First-principles data

[BEEF-vdW] AlRbSe₂ (space group R3̄m, rhombohedral): hole conductivity effective mass (directional harmonic mean) = 0.585 m_0, G_Hill = 22.54 GPa, Hill Young's modulus EH = 57.03 GPa, elastic stiffness constant C11 = 71.07 GPa, elastic stiffness constant C12 = 32.08 GPa
[rMGGAC] AgNa₂I₃ (space group Immm, orthorhombic) (remark: doubtful): hole conductivity effective mass (directional harmonic mean) = 1.277 m_0
[DFT (PBEsol)] Ag3VS2Se2 (space group Cmm2): hole conductivity effective mass (directional harmonic mean) = 0.636 m_0, G_Hill = 11.18 GPa, Hill Young's modulus EH = 29.59 GPa, isotropic Poisson ratio (VRH) = 0.324, polycrystalline longitudinal sound velocity = 3.013 km s⁻¹
[mBJ] Al2AsSb (space group P3m1): hole conductivity effective mass (directional harmonic mean) = 0.292 m_0
[DFT (PBEsol)] TlAgNa₂Br₆ (space group R3, rhombohedral) (remark: doubtful): hole conductivity effective mass (directional harmonic mean) = 1.051 m_0
[DFT (PBEsol)] ordered AgAlS₁.₅Te₀.₅ (space group C2, monoclinic): hole conductivity effective mass (directional harmonic mean) = 0.427 m_0, G_Hill = 18.84 GPa, Hill Young's modulus EH = 51.51 GPa, isotropic Poisson ratio (VRH) = 0.367, polycrystalline longitudinal sound velocity = 4.456 km s⁻¹, shear sound speed (polycrystalline) = 2.043 km s⁻¹
[DFT (PBEsol)] Ba3InN3 (space group P63/m) (remark: doubtful: the gap is so narrow that the bands may be inverted): hole conductivity effective mass (directional harmonic mean) = 0.959 m_0
[TASK] ordered BaMgTe₁.₅Se₀.₅ (space group Pm, monoclinic): hole conductivity effective mass (directional harmonic mean) = 0.430 m_0
[r²SCAN+D3(BJ)-ATM] AlGaP2Te6Se2 (space group P1): hole conductivity effective mass (directional harmonic mean) = 0.540 m_0
[r2SCAN meta-GGA] AuRb₂F (space group R3̄m, rhombohedral): hole conductivity effective mass (directional harmonic mean) = 1.968 m_0
[r2SCAN meta-GGA] MgLiRbSe₂ (space group I4̄m2, tetragonal): hole conductivity effective mass (directional harmonic mean) = 1.105 m_0
[r²SCAN+D3(BJ)] TaAsO₅ (space group P4/nmm, tetragonal) (remark: doubtful): hole conductivity effective mass (directional harmonic mean) = 2.544 m_0
[DFT (PBEsol)] ordered Sc₀.₆₂₅In₀.₃₇₅N (space group Immm, orthorhombic): hole conductivity effective mass (directional harmonic mean) = 0.959 m_0, G_Hill = 128.1 GPa, Hill Young's modulus EH = 316.2 GPa, isotropic Poisson ratio (VRH) = 0.234, polycrystalline longitudinal sound velocity = 7.817 km s⁻¹
[TASK] ordered GaP₀.₈As₀.₂ (space group R3m, rhombohedral): hole conductivity effective mass (directional harmonic mean) = 0.247 m_0
[TASK] CuSiPS (space group R3m): hole conductivity effective mass (directional harmonic mean) = 0.577 m_0
[r2SCAN meta-GGA] K₂Fr₂OI₂ (space group I4/mmm, tetragonal) (remark: doubtful): hole conductivity effective mass (directional harmonic mean) = 2.390 m_0
[r2SCAN meta-GGA] ordered YIn₁.₅Ga₁.₅As₄ (space group P3m1, trigonal) (remark: doubtful: the gap is so narrow that the bands may be inverted): hole conductivity effective mass (directional harmonic mean) = 0.130 m_0
[GAM] Na4AuBr3 (space group Cmmm): hole conductivity effective mass (directional harmonic mean) = 0.854 m_0, G_Hill = 9.50 GPa, Hill Young's modulus EH = 24.09 GPa, isotropic Poisson ratio (VRH) = 0.268, polycrystalline longitudinal sound velocity = 2.816 km s⁻¹
[r2SCAN meta-GGA] PbSrSO₆ (space group P312, trigonal) (remark: doubtful): hole conductivity effective mass (directional harmonic mean) = 4.689 m_0
[DFT (PBEsol)] AlGaMgS₃Te (space group P1, triclinic) (remark: doubtful): hole conductivity effective mass (directional harmonic mean) = 1.381 m_0
[DFT-LDA] Rb2PbSb2 (space group Ibam) (remark: doubtful: the gap is so narrow that the bands may be inverted): hole conductivity effective mass (directional harmonic mean) = 0.861 m_0
[r2SCAN meta-GGA] Ga₆InP₇ (space group I4̄m2, tetragonal): hole conductivity effective mass (directional harmonic mean) = 0.248 m_0
[r2SCAN meta-GGA] ZnRbK₃As₂ (space group R3m, rhombohedral): hole conductivity effective mass (directional harmonic mean) = 2.162 m_0
[DFT (PBEsol)] ordered Sc₀.₂₅Ga₀.₂₅Al₀.₅N (space group Cmmm, orthorhombic): hole conductivity effective mass (directional harmonic mean) = 0.591 m_0, G_Hill = 155.6 GPa, Hill Young's modulus EH = 383.5 GPa, isotropic Poisson ratio (VRH) = 0.233, polycrystalline longitudinal sound velocity = 9.475 km s⁻¹
[vdW-DF2] LiAgGa2S4 (space group I-42m) (remark: doubtful): hole conductivity effective mass (directional harmonic mean) = 1.082 m_0
[PBEsol+U] AgCr2BiCl8 (space group I422) (remark: not the ground state): hole conductivity effective mass (directional harmonic mean) = 2.183 m_0, maximum atom-resolved spin moment = 3.978 μ_B
[DFT-LDA] SnMgF₆ (space group Fm3̄m, cubic) (remark: doubtful): hole conductivity effective mass (directional harmonic mean) = 2.613 m_0
[DFT-LDA] Be₂RbF₅ (space group C2, monoclinic) (remark: doubtful): hole conductivity effective mass (directional harmonic mean) = 4.734 m_0
[DFT-LDA] B₂Al₃P₂As₃ (space group R3m, rhombohedral): hole conductivity effective mass (directional harmonic mean) = 0.299 m_0
[TASK] ordered Ga₀.₂Al₀.₈P (space group I4̄m2, tetragonal): hole conductivity effective mass (directional harmonic mean) = 0.367 m_0
[r²SCAN+rVV10] LuSi₂TaO₈ (space group I4̄, tetragonal): hole conductivity effective mass (directional harmonic mean) = 1.593 m_0
[DFT (PBEsol)] Cs₂TeBr₄I₂ (space group I4/mmm, tetragonal): hole conductivity effective mass (directional harmonic mean) = 1.088 m_0, G_Hill = 5.95 GPa, Hill Young's modulus EH = 15.19 GPa, isotropic Poisson ratio (VRH) = 0.277, polycrystalline longitudinal sound velocity = 2.040 km s⁻¹